Simulation summary

| formula | case | theory | remark | result |
|---|---|---|---|---|
| α-cristobalite SiO2(101) with 4.9 single silanols per nm² | band of the bend of OH bonded to Ru and Si (one mode per cell) at the reacting site before the step O-Ru(C5H5)* + H2O → O-Ru(OH)* + CpH (earlier: RuCp2 binds at O-H and loses Cp as CpH), 1.6 nm² cell | PBEsol | not checked against measurements; rough, from few k-points | sum of the two in-plane components of the infrared intensity per cell 370 km/mol |
| hydroxylated monoclinic HfO2(-111) with terminal and bridging OH densities of 2.3 and 2.3 nm⁻² respectively | band of the rock of CH3 bonded to C (mixed with the twist of CH2 bonded to C and Ga; bend of OH bonded to Ga and Hf; 4 modes per cell) at the reacting site after the step O-H* + GaEt3 → O-GaEt2* + C2H6, computational cell 1.3 nm² in area | PBEsol | not checked against measurements; the product may have lower forms | IR band intensity per simulation cell (electric field along the surface normal) 52 km/mol |
| amorphous InGaZnO4 slab bearing 6.9 OH per square nanometer of surface | band of the O-H stretch of weakly hydrogen-bonded OH bonded to two Zn (one mode per cell) at the reacting site after the step O-H* + O-MoO2Cl* → (O)2MoO2* + HCl (earlier: MoO2Cl2 binds at O-H and loses Cl as HCl), computational cell 1.2 nm² in area | rev-vdW-DF2 | not checked against measurements; one small patch, and a learned potential made the glass; the product may have lower forms | IR band intensity per simulation cell (electric field along the surface normal) 14 km/mol |
| β-Si3N4(0001) surface terminated with 6.0 NH2 and 6.0 NH per nm² | band of the bend of NH bonded to two Si (one mode per cell) at the reacting site after the step N-H* + SiPh(OMe)3 → N-SiPh(OMe)2* + MeOH, computational cell 1.5 nm² in area | PBEsol | not checked against measurements; the product may have lower forms; rough, from few k-points | sum of the two in-plane components of the infrared intensity per cell 63 km/mol |
| Si(100)-(2×1), with one H on each dimer atom | band of the wag of BH2 bonded to B (mixed with the wag of H bonded to two B; torsion of BH2 bonded to B; one mode per cell) at the reacting site after the step Si-H* + B2H6 → Si-B2H5* + H2, 1.2 nm² cell | r2SCAN+rVV10 | not checked against measurements; the product may have lower forms | IR band intensity per simulation cell (electric field along the surface normal) 0.9 km/mol |
| bare Ru(0001) | band of the symmetric stretch of H bonded to Ru and Si (mixed with the antisymmetric stretch of H bonded to Ru and Si; 2 modes per cell) at the reacting site before the step Cl* + SiH3* → SiH3Cl (earlier: SiH3Cl dissociates at its bond to Cl), 1.0 nm² cell | PBEsol | not checked against measurements | IR band intensity per simulation cell (electric field along the surface normal) 9.7 km/mol |
| bare Mo(110) surface | band of the antisymmetric deformation of CH3 bonded to N (the higher in wavenumber of 2 such; 2 modes per cell) at the reacting site before the step NMe2* → MeN=CH2* + H* (earlier: NMe2 is adsorbed alone), computational cell 1.1 nm² in area | rev-vdW-DF2 | not checked against measurements | IR band intensity per simulation cell (electric field along the surface normal) 7.0 km/mol |
| hydroxylated alpha-Al2O3 (0001) carrying 15.3 × 10¹⁴ bridging OH/cm² | band of the symmetric Si-C stretch of CH3 bonded to Si (one mode per cell) at the reacting site before the step O-SiMe3* + AlMe3 → O-AlMe2* + SiMe4 (earlier: SiMe3(NMe2) binds at O-H and loses NMe2 as HNMe2), computational cell 1.4 nm² in area | rev-vdW-DF2 | not checked against measurements | IR band intensity per simulation cell (electric field along the surface normal) 15 km/mol |